First-principles data

We ran r²SCAN on K2SeO3 (space group P-3m1) and found that its CBM effective mass is 1.29 mₑ. We ran r²SCAN on Sn3S2Se4 (space group Cm) (remark: doubtful) and found that its CBM effective mass is 0.36 mₑ. When CaZnSiTe4 (space group I-4) is calculated with HLE17, the CBM effective mass is 1.95 mₑ. When AlPbO3 (space group P-31m) is calculated with MS-PBEl (remark: doubtful: the gap is so narrow that the bands may be inverted), the CBM effective mass is 0.08 mₑ. We ran r²SCAN on CaMg2NAs (space group P4/mmm) and found that its CBM effective mass is 0.07 mₑ. We ran LDA on Pb2Sb2STe4 (space group R3m) and found that its CBM effective mass is 0.27 mₑ. We ran PBEsol on Zn8Se3Te5 (space group P3m1) and found that its CBM effective mass is 0.09 mₑ. We ran r²SCAN+D3(BJ)-ATM on CaGaAsO (space group P63mc) and found that its CBM effective mass is 0.29 mₑ. We ran PBEsol on KAgAlGaS4 (space group I-4) and found that its CBM effective mass is 0.24 mₑ. When Ca2AuP (space group R3m) is calculated with PBEsol (remark: doubtful: the gap is so narrow that the bands may be inverted), the CBM effective mass is 0.46 mₑ. We ran HLE17 on Sr2AlGeP (space group P21/m) and found that its CBM effective mass is 0.47 mₑ. We ran LDA on CdZn4S3Se2 (space group R3m) and found that its CBM effective mass is 0.12 mₑ. We ran PBEsol on NaLi2InP2 (space group P-3m1) and found that its CBM effective mass is 0.38 mₑ. When LiInS2 (space group P3m1) is calculated with r²SCAN, the CBM effective mass is 0.60 mₑ. When CsRbSrS2O8 (space group R3m) is calculated with LDA, the CBM effective mass is 0.47 mₑ. We ran vdW-DF-C09 on Ba2CN2I2 (space group C2/m) and found that its CBM effective mass is 0.88 mₑ.